Computed values

At the r²SCAN level, a Li-on-Mg substitution in B1 MgO (charge -1) shows a distance from Li to O (the 6 nearest O) of 2.15 Å and a stretching force constant between Li and O (the 6 nearest O) of -0.6 eV/Å². At the RPBE ΔSCF on r²SCAN+rVV10 geometries level, a surface Ti atom (bonded to 8 Si, and to F of the adsorbate; 0.1 Å above the adsorbate-free surface's top heavy atom; one of 2 alike) beside reacted hexafluorobutadiene (split into C4F3 (on Si and Ti) and 3 × F (on Ti)) on bare C54-TiSi2(001) (coverage 0.64 per nm²) (remark: its lab check passed, but had no case like this; the thin slab distorts; the surface is metastable, as it has a lower form; its calibration, in a metal, may not carry over; other products may be lower) shows a core-level Ti 2p3/2 binding energy (from the Fermi level, calibrated to one measured line) of 454.44 eV. At the HSE level, a Si-on-Ga substitution neighboring an interstitial F atom in InGaZnO4 [P2/m] (Ga and Zn ordered in rows, charge +1, spin 1/2, about C1 symmetry, nucleus: F with 1 Ga at 1.84 Å and 1 Zn at 1.95 Å, part of the defect, 2.29 Å from the atom with the most spin) (remark: a lower, rearranged state exists; in a test radical the isotropic part was over 25% off the all-electron value) shows a principal ¹⁹F hyperfine value (smallest in size) of 45.1 MHz, a principal ¹⁹F hyperfine value (middle in size) of 45.9 MHz, a principal ¹⁹F hyperfine value (largest in size) of 253 MHz and a core-polarization part of the isotropic ¹⁹F hyperfine coupling of -45.7 MHz. According to transition-state theory on rev-vdW-DF2//r²SCAN+rVV10, the reaction O-H* + HfCl4 → O-HfCl3* + HCl at a full inhibitor layer of hexanethiol (bound by HexSH + OH* → C6H13S* + H2O; 4.2 per nm²), less one molecule per cell, on OH-terminated amorphous HfO2 (6.7 OH nm⁻²) (1.19 nm² cell, gas at 10 Pa) (remark: not checked against measurements; a higher saddle may lie on the way; an unconfirmed saddle; one patch of a glass that a learned potential made; the separated products may be too high; with estimated vibrations) has a log10 of the net rate per site in s⁻¹, ignoring competing reactions (150 °C) of 4.1, a log10 of the net rate per site in s⁻¹, ignoring competing reactions (250 °C) of 4.1 and a log10 of the net rate per site in s⁻¹, ignoring competing reactions (350 °C) of 4.1. At the optB88-vdW//r²SCAN+rVV10 level, the reaction O-[C4H12NSi]* + HfCp2Cl2 → O-Hf(C5H5)2Cl* + [C4H12NSi]Cl (HfCp2Cl2 = dichlorobis(cyclopentadienyl)hafnium) at a full inhibitor layer of bis(dimethylamino)dimethylsilane (bound by SiMe2(NMe2)2 + H* → SiC4H12N* + C2H7N; 2.1 per nm²) on OH-terminated amorphous SiO2 (4.1 OH nm⁻²) (1.45 nm² cell) (remark: not checked against measurements; a higher saddle may lie on the way; one patch of a glass that a learned potential made; the slab has a lower form) shows a transition-state energy (relative to the separated reactants) of 2.02 eV and an activation barrier (from the adsorbed state) of 3.18 eV. According to ωB97M-V//ωB97X-D3(BJ), the dissociation of gas-phase ReO2F3⁺ into ReO2F2⁺ and F (remark: not checked against measurements) has a dissociation energy at 0 K of 0.64 eV. At the LAK on r²SCAN geometries level, an O atom (neighbours Ga at 1.88 Å (which has 4 O), Zn at 1.94 Å (4 O), In at 2.22 Å (5 O), In at 2.52 Å (6 O); 2.63 Å from the defect) at an O vacancy holding one H (charge +1; as H on metal; the missing O was bonded to 2 In, 1 Ga and 1 Zn; nearest metals Ga at 2.0 Å, Zn at 2.2 Å, In at 2.4 Å, In at 2.6 Å and In at 2.8 Å) in a-InGaZnO (In:Ga:Zn = 4:1:1) (remark: such values missed their lab check; a learned potential made the glass; the sign means little, as η is near 1) shows a quadrupole coupling C_Q of ¹⁷O of 3.14 MHz and a field-gradient asymmetry η of 0.94. According to r²SCAN-D4//ωB97X-D3(BJ), the gas-phase dissociative ionization e⁻ + IrCp(CO)(py) → IrCp(CO)⁺ + pyridine + 2 e⁻ (py: pyridine) (remark: not checked against measurements) has a thermochemical threshold energy at 0 K of 8.93 eV. According to GGA-PBEsol, NiSi2 (331) (fluorite structure, unreconstructed, terrace ending in a whole Si-Ni-Si layer, vicinal to (111), second lowest-energy edge termination in PBEsol at midway chemical potentials, whose least coordinated atom is Ni with 4 neighbours, with 1 fewer Si atom per period than the crystal and its terraces would have) (remark: not checked against measurements) has a work function of 4.72 eV. According to r²SCAN+rVV10 with HSE06 band edges, a Sn-on-S substitution in 1T-HfS2 (in the growth that favours it most, with chemical potentials relative to the elements of 0 eV for Sn and -1.85 eV for S) (remark: not converged with the cell's size; not checked against measurements) has a formation energy with Fermi level at valence band top (charge +4) of -2.61 eV. According to ωB97M-V//ωB97X-D3(BJ), the dissociation of gas-phase SiF(NCO)⁺ into Si(NCO)⁺ and F (remark: not checked against measurements) has a dissociation energy at 0 K of 3.29 eV. At the transition-state theory on HSE06-D3(BJ)//r²SCAN+rVV10 level, the reaction MoF6 → MoF5* + F* on amorphous Al2O3 with 7.2 × 10¹⁴ F atoms/cm² (1.11 nm² cell, gas at 10 Pa) (remark: r2SCAN+rVV10 missed its lab check on sticking probabilities; a lower, reacted state exists; includes a rearrangement of the surface; one patch of a glass that a learned potential made; the slab has a lower form) shows a Arrhenius activation energy of the reaction from the adsorbed state (250 °C) of 0.11 eV, a log10 of the rate constant of the reaction from the adsorbed state in s⁻¹ (250 °C) of 12.5 and a log10 of the forward rate per site in s⁻¹, ignoring the reverse reaction (250 °C) of 4.2.